clean (010)-oriented NiSi surface (Pnma convention, b shorter than a and c), surface Ni atom (bonded to 4 Si, and to C of the adsorbate; 0.1 Å above the adsorbate-free surface's top heavy atom) beside intact adsorbed Co(CO)3(NO), adsorbed at an areal density of 0.89/nm² by RPBE ΔSCF on r²SCAN+rVV10 geometries (remark: its lab check passed, but had no case like this; the thin slab distorts; the surface is metastable, as it has a lower form; partly dissociated, with a bond stretched by over 18%; a bond of the surface opens) → Ni 2p3/2 binding energy shift relative to the substrate peak -0.44 eV